DFT results

Crystal; Space group; Case; Theory; Remark; Energy of substitution [eV]
Sc3ZnGa2; P-3m1; Sn substituting for Ga (site 2 of 3), 1 in 12; PET-OMat-S (machine-learned potential); -; 0.1
PtCaGeSi2; I4mm; Zn substitutional on Ge (Zn(Ge)), on 1 of 9 sublattice sites; GGA-PBEsol; -; 0.4
MnRu2Sb; Fm-3m; Co substituting for Mn, 1 in 8; GGA-PBEsol; -; 0.8
FeSi-type RuSi; P213; Mo substituting for Si, 1 in 16; HSE; doubtful: it includes the strain energy of another functional's geometry; 3.1
GaY2Si2; P4/mbm; Sn substitutional on Ga (Sn(Ga)), on 1 of 6 sublattice sites; r²SCAN; -; 0.2
Al5Ga2P4As3; R3m; Si substitutional on P (Si(P)) (site 3 of 4), on 1 of 16 sublattice sites; GGA-PBEsol; -; 2.4
Sn3AgZr5; P63/mcm; Cd substitutional on Ag (Cd(Ag)), on 1 of 4 sublattice sites; r²SCAN; -; -0.1
GaRhV6; Pm-3; Au substitutional on Rh (Au(Rh)), on 1 of 4 sublattice sites; r2SCAN+rVV10; -; 1.1